Simulation summary

Formula  Space group  Case  Functional  Remark  Total magnetic moment per atom [Bohr magnetons per atom]
vanadium chromium iridium silicide VCrIrSi  F-43m  (110) facet, d_slab = 8.2 Å  vdW-DF-C09  -  0.24
Ca4Co3NiO4  Fmmm  -  HISS  -  0.25
Ti-Co-Ni-Cu compound TiCoNiCu  P4mm  (110) facet, d_slab = 8.4 Å  LDA  -  0.01
Tb2Ni2Sn  P4/mbm  (100) surface, 3.6 Å film  PBEsol  -  2.35
praseodymium bismuth oxide Pr₂BiO₂  I4/mmm  (100) facet, d_slab = 5.9 Å  PBEsol  -  0.81
vanadium niobium oxide VNbO₄  C2/c  (110) facet, d_slab = 8.8 Å  HSE06  -  0.33
vanadium oxide VO₂  I4/m  (100) facet, d_slab = 5.0 Å  HSE06  -  0.33
TaNbNi2Si4  P4mm  -  HSE06  -  0.17
iron boride Fe₃B  Pnma  (010) facet, d_slab = 6.5 Å  LDA  -  1.48
NiFe  P4/nmm  (100) surface, 3.7 Å film  vdW-DF-cx  -  1.72
potassium cobalt fluoride K₂CoF₆  Fm-3m  -  WC  -  0.11
iron aluminum silicide Fe₅Al₄Si  P4/mmm  -  PBEsol+SOC  -  0.25
ordered Co₂VSi₁.₅Ge₀.₅  Amm2  -  r2SCAN  -  0.54
Fe-Pd-Cu compound FePd₃Cu  C2/m  -  r2SCAN  -  0.76
Mn-Fe-Co-Pd compound MnFeCoPd  P4mm  -  r2SCAN  doubtful: it relaxed to a cell whose proportions differ from the given one's by over 8%  2.22
Mn4Fe2Pd2CoNi3  I4mm  -  r2SCAN  -  2.22